{"formula": "Cl/Rh(111) with 4.0 Cl atoms nm⁻² adsorbed on the originally clean surface", "case": "removal of one surface atom as Rh(g), simulation cell with a 0.75 nm² cross-section parallel to the surface", "xc": "r2SCAN+rVV10", "remark": "not checked against measurements; an upper bound; r2SCAN+rVV10's magnetism here may be an artefact", "removal energy at the easiest site found, with any ligands taken from the surface [eV]": 6.96}
{"formula": "wurtzite ZnO with Sn on 2.08% of the cation sites and compensating vacancies on 2.08% of the cation sites", "case": "stress-free, one quasi-random Zn46SnO48 cell, lowest unconstrained path found for polarization reversal in 48 formula units", "xc": "HSE06 on r2SCAN+rVV10 geometries", "remark": "not checked against measurements", "ferroelectric switching energy barrier [meV per formula unit]": 45.6}
{"formula": "the aqueous oxidation of the Si-H bond of Si(GeH3)3-H (a cluster model of SiGe) by H2O2", "case": "3 further explicit waters, etchant at 1 mol/L, an alternative to the lowest path found, one-step oxidation", "xc": "r2SCAN-D4/SMD//B3LYP-D4", "remark": "this method missed its lab check", "Gibbs free energy of activation ΔG‡ at 25 °C for the greatest climb from the reactants or any previously reached minimum [kJ mol⁻¹]": 110.5}
{"formula": "aqueous cleavage of the Ge-Ge bond of GeH3-GeH3 (a cluster model of germanium) by OH⁻ with N(CH3)4⁺", "case": "explicit solvation by 3 extra waters, 1 molar etchant in preassociated form, direct channel, not via an adduct", "xc": "ωB97M-V/C-PCM//B3LYP-D4", "remark": "this method missed its lab check; the change with temperature is unreliable; a structure keeps a stray imaginary mode; ωB97M-V's barriers for Ge and SiGe are far above those from measured etch rates", "log10(k_Eyring/s⁻¹) per bond at 80 °C with 1 mol/L pre-associated etchant": -1.8}
{"formula": "hydroxylated α-Al2O3(0001) surface with 15.3 bridging OH groups per nm²", "case": "band of the O-H stretch of weakly hydrogen-bonded OH bonded to two Al (the higher in wavenumber of 2 such; 2 modes per cell) at the reacting site after the step Ru(chd)(CO)3 → Ru(chd)(CO)2* + CO (chd = 1,3-cyclohexadiene), cell covering 1.4 square nanometres", "xc": "r2SCAN+rVV10", "remark": "the product may have lower forms", "average length of the bonds undergoing the stretching vibration [Å]": 0.957, "bond-projected interatomic force constant in Cartesian coordinates [eV/Å²]": 50.7, "hydrogen-bonding distance r(H···C) [Å]": 2.41}
{"formula": "GaP (F-43m) with 6.25% of the P atoms replaced by Te (1.5×10²¹ cm⁻³)", "case": "periodically doped with neutral impurities, r2SCAN cell parameters from before doping, excluding SOC", "xc": "LAK on r2SCAN geometries", "remark": "not checked against measurements", "number of conduction-band electrons per donor": 1}
{"formula": "perovskite SrZrO3 with 1 Zr replaced by C in a supercell of 8 formula units", "case": "σ = 0, SG P1, apc ≤ bpc ≤ cpc", "xc": "DFT (PBEsol)", "remark": "the same calculation in r2SCAN+rVV10 missed its lab check", "soft-mode frequency along the a axis [cm-1]": 206, "soft-mode frequency ωs in the b direction [cm-1]": 143, "soft-mode frequency along the c axis [cm-1]": 53, "ratio of the soft-mode dielectric strength to the ionic permittivity along a": 0.14, "relative contribution of the soft mode to the lattice dielectric constant along b": 0.11, "fraction of the c-axis ionic permittivity due to the soft mode": 0.08}
{"formula": "baddeleyite-type HfO2", "case": "complex formed by Sc at the Hf position and an O vacancy, charge 0, spin 1/2, on the O site with 3 Hf at a mean 2.08 Å, about C1 symmetry, nucleus: Sc with 6 O at 2.05 to 2.23 Å, part of the defect, 4.1 Å from the atom with the most spin", "xc": "DD-PBE0 on HSE06 geometries", "∫(ρ↑ − ρ↓) dV over the atom's Voronoi cell [electrons]": 0.155}
{"formula": "the reaction AlH(iPr-amd)* → AlH* + iPr-amd* on Al-terminated Ni2Al3(10-11)", "case": "iPr-amd: N,N'-diisopropylacetamidinate", "xc": "optB88-vdW//rev-vdW-DF2", "remark": "the same calculation in rev-vdW-DF2 missed its lab check", "forward barrier Ea,fwd, referenced to the adsorbed reactant [eV]": 1.32}
{"formula": "amorphous HfO2/amorphous InGa3Zn2O8 heterostructure", "case": "O atom (bonded to 3 Hf at 2.10 to 2.12 Å; 1.7 Å into the amorphous HfO2 from the interface) in a stack", "xc": "PBEsol ΔSCF on HSE06 geometries", "remark": "atoms' shifts narrowly missed their lab check; one small model of the interface", "O 1s core-level shift with respect to the mean binding energy in the a-HfO2 interior [eV]": 0.33, "O 1s BE shift due to initial-state effects, relative to the average BE inside the a-HfO2 layer [eV]": 0.35, "final-state part of the O 1s CLS (vs. a-HfO2 interior mean) [eV]": -0.02}
{"formula": "interstitial H near the interface of SiO2 on relaxed Si0.25Ge0.75(001)", "case": "0.6-Å depth in Si0.25Ge0.75 relative to interface 2, 2 Si first neighbours at q = +1 versus 1 at q = -1", "xc": "DFT (r2SCAN)", "remark": "one site in one model; its rebonding leaves an atom further out short of a bond; the same calculation in HSE06 missed its lab check", "effective electron correlation energy, U_eff, of the defect in charge state 0 [eV]": -0.56}
{"formula": "missing O atom with S added, near the boundary of amorphous HfO2 on amorphous InGaZn4O7", "case": "d_int = 0.2 Å (in a-HfO2, from interface #1)", "xc": "hybrid DFT (HSE06)", "remark": "one site in one model; the passivant doesn't stay bonded at the defect; the defect moves or rebonds away from this site; includes a wider rearrangement of the stack; an unsure charge correction; its depth differs with its charge; this method missed its lab check", "trap energy ET − EV for the +6/+4 transition, with respect to the a-InGaZn4O7 valence band [eV]": 2.19}
{"formula": "an N vacancy near the interface of pseudomorphic Al0.5Ga0.5N on GaN(0001)", "case": "6.1 Å into the GaN from interface 2, the N face, (000-1), of GaN against Al0.5Ga0.5N, at a site bonded to 4 Ga", "xc": "DFT (r2SCAN)", "remark": "one site in one model; one charge is only metastable; the same calculation in HSE06 missed its lab check", "(+3/+2) charge transition level above the VBM of GaN [eV]": -0.07, "(+3/+1) charge transition level above the VBM of GaN [eV]": -0.09, "(+2/+1) charge transition level above the VBM of GaN [eV]": -0.11, "(+1/0) charge transition level above the VBM of GaN [eV]": 2.43, "(0/-1) charge transition level above the VBM of GaN [eV]": 2.58}
{"formula": "Ge atom occupying an Ru site in amorphous Ru37Ta37N26", "case": "site-averaged", "xc": "PBEsol on r2SCAN geometries", "remark": "not checked against measurements; a learned potential made the glass; some hops differ from the host atom's; only 1 site gave a value; sites were chosen for an easy hop of the host's atom", "impurity–vacancy binding energy with a neighboring V_Ru (positive values mean attraction) [eV]": -0.13}
{"formula": "adsorbed Br atom on Si-terminated tetragonal MoSi2(112) in the presence of preadsorbed O (12.1 atoms nm⁻²)", "case": "1.24 nm² of surface per periodic cell", "xc": "rev-vdW-DF2", "remark": "this method missed its lab check on clean surfaces; the surface itself rearranges; the layer rearranges into a higher form than its reference, and a lower one may exist; the layer has a lower arrangement that the search missed; may include a further rebuilding of the surface", "adsorption energy, with more negative values meaning stronger binding [eV]": -3.25, "adsorption energy penalty vs. the clean surface (positive = weaker binding) [eV]": 0.00}
{"formula": "substitutional Nb at the Hf site in an amorphous HfO2 stack between TiN(001) electrodes", "case": "site coordinated to 1 N and 5 O, 2.1 Å from the electrode's surface plane at interface 1, 8.6×10¹³ cm⁻²", "xc": "DFT (r2SCAN)", "remark": "one site in one model", "number of electrons the electrode gains from the defect, from Bader analysis": -0.28, "d(Nb–O), shortest bond of the Nb atom [Å]": 1.940, "Bader charge of the Nb atom [e]": 2.16}
{"formula": "beta-N4Si3", "case": "complex formed by Ti at the Si position and a N vacancy, 3-fold Si-coordinated N site, mean distance 1.73 Å, total magnetic moment 0 μB for q = +3 and 1 μB for q = +2, metastable configuration for q = +2", "xc": "r2SCAN + one-dimensional multiphonon theory with HSE06 coupling", "remark": "it has rearranged away from the named sites; one charge is never the lowest (negative U); the repulsion is overstated; such values missed their lab check badly, and real capture can be far faster", "direct multiphonon hole capture cross-section at 300 K, charge state +2 [cm²]": 3.1e-23}
{"formula": "isolated slab with 6 metal-atom layers built from bulk antipolar Pbca ZrO2 in the (001) orientation", "case": "indexed on a 10.1 × 5.3 × 5.1 Å cell, bare, doped with 2 N for O and 1 O vacancy per 53 Å² cell, dopants in the middle layers", "xc": "r2SCAN on r2SCAN+rVV10 geometries", "remark": "not checked against measurements; the doped film is only metastable; includes a rearrangement of a face", "reaction energy for N doping by NH3 with H2O given off [eV per N]": 3.010, "absolute value of the change in the vacuum potential jump on dopant incorporation [eV]": 0.76}
{"formula": "bare AlN(10-10)", "case": "surface Al atom (bonded to 3 N, and to O of the adsorbate; level with the adsorbate-free surface's top heavy atom; one of 2 alike) beside reacted hexafluoroacetylacetone (enol) (split into C5H2F5O2 (on Al and N) and F (on Al)), coverage 1.08 per nm²", "xc": "HSE06 ΔSCF on r2SCAN+rVV10 geometries", "remark": "its lab check passed, but had no case like this; its calibration, in a metal, may not carry over; other products may be lower", "Al 2p3/2 binding energy (referenced to the vacuum level of the adsorbate-free surface, calibrated to one measured line) [eV]": 78.59}
{"formula": "Ge-doped MgZnO2 (Pmc2₁), 6.25% Ge_Mg, 1.3×10²¹ cm⁻³", "case": "ordered-alloy model without spin-orbit coupling, periodic arrangement of neutral dopant atoms, undoped bulk r2SCAN cell dimensions", "xc": "TASK on r2SCAN geometries", "remark": "not checked against measurements; the valence band edge is ill-defined", "calculated mean energy of the Ge s in-gap level relative to the valence band maximum [eV]": 1.58, "calculated bottom of the Ge s level in the gap, above the valence band edge [eV]": 1.48, "calculated top of the in-gap Ge s band above the valence band maximum [eV]": 1.60, "Ge s defect-level occupancy in the gap [%]": 100, "Ge-projected weight of the Ge s-derived gap state [%]": 31}
{"formula": "InSb (110) surface, otherwise clean", "case": "reaction H2(g) + Cl* → H* + HCl(g) (exchange with a surface group; the molecule's H atom bonds to the surface group's Cl atom, and the rest of the molecule stays on the surface) at a surface In atom, Sb-H at a neighbouring site, 1.80 nm² periodic surface cell", "xc": "HSE06-D3(BJ)//r2SCAN+rVV10", "remark": "not checked against measurements", "ΔE‡ (from the adsorbed state) [eV]": 0.96, "ETS − E(separated reactants) [eV]": 0.84, "energy barrier of the reverse surface reaction, from adsorbed products [eV]": 0.10, "overall energy barrier including desorption (largest rise from any state to a later one) [eV]": 1.40}
{"formula": "cubic O3Y2", "case": "complex formed by Al at the Y position and Ca at the Y position, charge -1, on the Y site with 6 O at 2.25 to 2.33 Å, atom: O with 1 Al at 1.85 Å, 2 Y at 2.38 to 2.40 Å and 1 Ca at 2.57 Å, 1.8 Å from the defect", "xc": "HSE06 ΔSCF on r2SCAN geometries", "remark": "such values missed their lab check", "O 1s core-level shift relative to the perfect crystal [eV]": -0.31}
{"formula": "an extra Cl atom in amorphous Ti37Al27C36", "case": "in one cell, at the most stable site, with nearby atoms Ti 2.46, Ti 2.54, Ti 2.57, Ti 2.75, Ti 2.95 Å away, without zero-point energy", "xc": "DFT (r2SCAN)", "remark": "not checked against measurements; a site's energy may be too low, if the glass itself settled; a most stable site has a host atom moved to another place, and a lower one may have been missed; a learned potential made the glass", "ΔE_sol per atom from Cl2(g) at the lowest-energy site [eV]": -0.61}
{"formula": "amorphous InGaZnO_x (In/Ga/Zn molar ratio 10/1/1)", "case": "In atom (with a share of the trapped electrons; neighbours O at 2.08, 2.09 and 2.24 Å; nearest metal In at 2.92 Å; 1.36 Å from the defect) at an O vacancy (charge 0; the missing O was bonded to 4 In; nearest metals In at 1.4 Å, In at 2.1 Å, In at 2.2 Å, In at 2.5 Å and In at 3.8 Å)", "xc": "r2SCAN ΔSCF", "remark": "not checked against measurements; a learned potential made the glass; it may ionize in a larger cell", "In 3d binding energy relative to the average for indium in the defect-free film [eV]": -0.30}
{"formula": "NiSi(010) surface step Ni(CH2CHCH2)(ad) → Ni(CH2CHCH)(ad) + H(ad) (Ni/Si-terminated, cell edges b < a < c)", "xc": "rev-vdW-DF2", "remark": "this method puts whole depositions too far uphill", "ΔrE for separately adsorbed species [eV]": 0.21}
{"formula": "Zn2SiO4 in the amorphous state", "case": "reaction Si-O + NH3 → Si-NH2 + H-O of one molecule with one Si-O bond, attack at Si with 4 O nearest neighbors, breaking a typical 1.61 Å bond to O, which has 1 Si and 2 Zn neighbors and bond angles of 108° and 143° with that bond", "xc": "r2SCAN on r2SCAN+rVV10 geometries", "remark": "the same calculation in r2SCAN+rVV10 missed its lab check on reaction energies; a learned potential made the glass; other bonds change too; the search is unsure in glasses with a metal; the attacked bond doesn't fully break", "energy of reaction from the separated gas molecule and glass, negative when energetically favored [eV]": 1.62}
{"formula": "bare Mo(110)", "case": "band of the umbrella of CH3 bonded to In (one mode per cell) at the reacting site after the step InMe3 → InMe2* + Me*, 1.1 nm² cell", "xc": "rev-vdW-DF2", "remark": "such values missed their lab check in r2SCAN+rVV10; the product may have lower forms", "ν̃_harm [cm-1]": 1128}
{"formula": "bond-breaking step IrH(CO)4* → Ir(CO)4* + H* on oxygen-precovered iridium (111), 7.8 O nm⁻²", "case": "1.03 nm² of surface per periodic cell", "xc": "RPBE//rev-vdW-DF2", "remark": "the layer rearranges into a higher form than its reference, and a lower one may exist", "transition-state level on the energy profile, with the gas-phase reactant as zero [eV]": 0.85}
{"formula": "zinc blende GeSi", "sg": "#216", "case": "Zn at the Si position, an ordered alloy, charge 0, spin 1, about C3v symmetry, nucleus: Ge with 3 Si at 2.37 to 2.40 Å and 1 Zn at 2.46 Å, with the most spin, mean of 3 alike", "xc": "hybrid DFT (HSE06)", "remark": "probably depends on the cell's size; the isotropic part lacks core polarization", "⁷³Ge isotropic HF parameter a [MHz]": -11.4, "anisotropic ⁷³Ge hyperfine coupling constant b (A∥ = a + 2b) [MHz]": -4.84}
{"formula": "SiC", "sg": "F-43m", "case": "Se on Si's site at the intrinsic stacking fault on (111), charge 0", "xc": "r2SCAN (VASP)", "remark": "the charge may not stay on the guest", "relaxation volume Ω_rel in the bulk-like region distant from the fault [Å³]": 2.2}
{"formula": "H2 adsorbed on Ru(0001) with a precoverage of 2.9 PF3 nm⁻²", "case": "1.02 nm² of surface per periodic cell", "xc": "rev-vdW-DF2", "remark": "this method missed its lab check on clean surfaces", "adsorption energy, with more negative values meaning stronger binding [eV]": -0.54}
{"formula": "supported Co cluster of 4 atoms on α-SiO2(101) (cristobalite) with 4.9 single SiOH/nm²", "case": "most stable configuration found, no reaction with the surface", "xc": "rev-vdW-DF2", "remark": "the same calculation in r2SCAN+rVV10 missed its lab check; rests on an intact structure that is metastable against reacting with the surface", "Eb = [n E_adatom/slab − E_cluster/slab − (n − 1) E_slab]/n [eV]": 1.90, "excess energy per atom relative to the bulk metal [eV]": 2.63, "binding energy per atom relative to free atoms (positive = bound) [eV]": 2.54, "splitting energy into 2-atom + 2-atom adsorbed clusters [eV]": 2.57}